DFT results

Q: What does PBEsol give for randomly placed F atoms on Cu sites in Cu (Fm3̄m) (concentration of 5.8 per 100 host sites) (remark: many defects may have changed form on relaxing)?
A: The shortest distance from F to the nearest F is 2.47 Å, the shortest distance from F to the nearest Cu is 2.04 Å and the shortest distance from Cu to the nearest Cu is 2.36 Å.

Task: estimate the PBEsol result for randomly placed F atoms on Ir sites in Ir (Fm3̄m) (concentration of 2.9 per 100 host sites) (remark: many defects may have changed form on relaxing; not fully relaxed).
Answer: shortest distance from F to the nearest F 2.17 Å, shortest distance from F to the nearest Ir 2.07 Å and shortest distance from Ir to the nearest Ir 2.58 Å

Task: estimate the PBEsol result for randomly placed F atoms on Si sites in NiSi₂ (Fm3̄m) (c = 12.1/100 per lattice site, or 18% relative to Si sites only) (remark: the lattice partly rebuilt itself on relaxing; not fully relaxed).
Answer: shortest distance from F to the nearest F 2.31 Å, shortest distance from F to the nearest Ni 1.82 Å, shortest distance from F to the nearest Si 1.61 Å, shortest distance from Ni to the nearest Ni 2.71 Å, shortest distance from Ni to the nearest Si 2.08 Å and shortest distance from Si to the nearest Si 2.40 Å

Task: estimate the PBEsol result for randomly placed F atoms on Si sites in NiSi (Pnma) (c = 12.0/100 per lattice site, or 24% relative to Si sites only) (remark: the lattice partly rebuilt itself on relaxing; a cell changed shape, which a film might not allow; not fully relaxed).
Answer: shortest distance from F to the nearest F 2.37 Å, shortest distance from F to the nearest Si 1.64 Å, shortest distance from F to the nearest Ni 1.87 Å, shortest distance from Si to the nearest Si 2.43 Å, shortest distance from Si to the nearest Ni 2.15 Å and shortest distance from Ni to the nearest Ni 2.35 Å